{"formula": "Zn2HfGeO6", "sg": "R3", "xc": "WC", "CBM effective mass [m_0]": 0.30}